{"formula": "zirconium orthogermanate", "sg": "Pmma, no. 51", "xc": "RPBE", "electron effective mass [m_e]": 0.45}
{"formula": "CdAlTlTe4", "sg": "I-4", "xc": "GGA-PBE", "remark": "doubtful", "electron effective mass [m_e]": 0.36}
{"formula": "PbCdSSe", "sg": "P6₃mc, no. 186", "xc": "GGA-PBEsol", "electron effective mass [m_e]": 0.29}
{"formula": "Ca2Br3Cl", "sg": "Pm", "case": "+2.4% uniaxial strain along [001]", "xc": "r²SCAN", "electron effective mass [m_e]": 0.78}
{"formula": "YSc4In3N8", "sg": "Pm", "case": "+1% biaxial strain in the (001) plane", "xc": "revPBE", "electron effective mass [m_e]": 0.38}
{"formula": "lithium borofluoride", "sg": "Cmcm, no. 63", "xc": "GGA-PBEsol", "electron effective mass [m_e]": 0.71}
{"formula": "BTiN₂Cl", "sg": "I-4m2, no. 119", "xc": "vdW-DF-cx", "electron effective mass [m_e]": 1.58}
{"formula": "dicalcium germanate", "sg": "P6₃mc, no. 186", "xc": "GGA-PBEsol", "electron effective mass [m_e]": 0.42}
{"formula": "6H-carborundum", "case": "(0001) biaxial strain, ε = -1%", "xc": "GFN1-xTB (tight binding)", "electron effective mass [m_e]": 0.61, "lab value": "unstrained SiC (6H, P63mc): electron mass 0.61 m_e"}
{"formula": "Ga2AlN3", "sg": "Imm2", "case": "+2% uniaxial strain along [010], other dimensions held", "xc": "r2SCAN+rVV10+SOC", "electron effective mass [m_e]": 0.22}
{"formula": "GeSb₂S₄", "sg": "R3m, no. 160", "case": "ε = +1% along [0001], all other strain components zero", "xc": "r2SCAN+rVV10", "remark": "doubtful: the gap is so narrow that the bands may be inverted", "electron effective mass [m_e]": 0.26}
{"formula": "Cu₃VSe₂S₂", "sg": "Cmm2, no. 35", "xc": "r²SCAN", "remark": "doubtful", "electron effective mass [m_e]": 1.67}
{"formula": "CsInO₂", "sg": "P6₃/mmc, no. 194", "case": "P = 4 GPa", "xc": "GGA-PBE", "electron effective mass [m_e]": 0.29}
{"formula": "PbHgSSe", "sg": "R3m, no. 160", "xc": "PW91", "remark": "doubtful", "electron effective mass [m_e]": 0.29}
{"formula": "GaAlO₃", "sg": "R3, no. 146", "case": "(0001) biaxial strain, ε = +2.25%", "xc": "GGA-PBE", "electron effective mass [m_e]": 0.30}
{"formula": "LaYSc₂O₆", "sg": "P4/mmm, no. 123", "xc": "GGA-PBE", "electron effective mass [m_e]": 0.66}